| Crystal | System | Theory | Remark | Change in the vacuum energy level from the adsorbate-free to the adsorbate-covered surface [eV] |
|---|---|---|---|---|
| surface-hydroxylated m-ZrO2(-111) (4.5 OH_br/nm²) | adsorbed product of the step O-H* + GaMe3 → O-GaMe2* + CH4, coverage 0.75 per nm² | r2SCAN on r2SCAN+rVV10 geometries | the product may have lower forms | 0.18 |
| α-cristobalite SiO2(101) surface with 4.9 OCH3 groups per nm² | reacted SiMe3(NMe2) (split into C3H9Si (on O) and C3H9N (with CH3 from the slab, with no bond to the surface)), coverage 0.61 per nm² | r2SCAN on r2SCAN+rVV10 geometries | other products may be lower | 0.02 |
| bare α-Al2O3(1-102) | intact adsorbed pyridine, coverage 0.82 per nm² | r2SCAN on r2SCAN+rVV10 geometries | - | -1.14 |